DFT results

Ti2GeSi3 [C2221] / DFT (r2SCAN) / plasma frequency anisotropy ω_p,mid/ω_p,max along the principal axes: 0.97 / α_sol (flat surface): 45 % / luminous transmittance in daylight (10 nm film): 23 % / −Re(ε)/Im(ε) at a wavelength of 633 nm: 0.00 / reflectance at 633 nm: 50 % / reflectivity difference ΔR between polarisations at λ = 633 nm: 4 points
Sc3InO [Pm-3m] / DFT (r2SCAN) / plasma frequency anisotropy ω_p,mid/ω_p,max along the principal axes: 1 / α_sol (flat surface): 49 % / luminous transmittance in daylight (10 nm film): 21 % / −Re(ε)/Im(ε) at a wavelength of 633 nm: 0.00 / reflectance at 633 nm: 46 % / reflectivity difference ΔR between polarisations at λ = 633 nm: 0 points
La4IrSe3 [R-3m] / r2SCAN+rVV10 / plasma frequency anisotropy ω_p,mid/ω_p,max along the principal axes: 1 / α_sol (flat surface): 58 % / luminous transmittance in daylight (10 nm film): 64 % / −Re(ε)/Im(ε) at a wavelength of 633 nm: 0.00 / reflectance at 633 nm: 15 % / reflectivity difference ΔR between polarisations at λ = 633 nm: 5 points
TmTa2Fe9 [R-3m] / DFT (r2SCAN) / plasma frequency anisotropy ω_p,mid/ω_p,max along the principal axes: 1 / α_sol (flat surface): 40 % / luminous transmittance in daylight (10 nm film): 16.7 % / −Re(ε)/Im(ε) at a wavelength of 555 nm: 0.07 / reflectance at 555 nm: 59 % / reflectivity difference ΔR between polarisations at λ = 555 nm: 1 points